{"compound": "Cd5TeS4", "space_group": "I-4", "method": "r2SCAN+rVV10", "ρ_calc [g/cc]": 5.09, "ΔE vs. competing phases [meV per atom]": 16, "cohesive energy per atom [eV per atom]": 2.86}
{"compound": "(NH4)2S5", "space_group": "P21/c", "method": "r2SCAN+rVV10", "ρ_calc [g/cc]": 1.70, "ΔE vs. competing phases [meV per atom]": -24, "cohesive energy per atom [eV per atom]": 3.21}
{"compound": "L21 Au2MnAl", "method": "r²SCAN", "ρ_calc [g/cc]": 12.25, "ΔE vs. competing phases [meV per atom]": 16, "cohesive energy per atom [eV per atom]": 3.78, "N(EF) [per eV per atom]": 0.36}
{"compound": "Sc3OsCu2", "space_group": "P-3m1", "method": "r²SCAN", "ρ_calc [g/cc]": 7.47, "ΔE vs. competing phases [meV per atom]": -2, "cohesive energy per atom [eV per atom]": 5.04, "N(EF) [per eV per atom]": 0.64}